CaCuGe in P-6m2, keeping the SrCuGe lattice; DFT (r2SCAN); ρ(300 K) 21.3 uOhm cm
Ba3SrCa2S6 in Cm; DFT-PBEsol; hole effective mass (harmonic mean over directions) 0.558 mₑ; shear modulus (VRH average) 30.01 GPa; VRH Young's modulus 75.32 GPa; maximum phonon frequency at Γ (simulation cell) 275.2 cm^-1; mixing enthalpy with respect to P-3m1 Ba$_2$CaS$_3$ and P-3m1 Sr$_2$CaS$_3$ 6.449 meV atom⁻¹; isotropic Poisson ratio (VRH) 0.255
ordered VI$_{0.75}$Br$_{1.25}$ in Cm; DD-r²SCANH (remark: not the ground state); magnetization M 1.00 μ_B/atom
BaSeSO$_6$ in R3; SevenNet-0+D3(BJ) (machine-learned potential); formation energy from the elements -1.51 eV per atom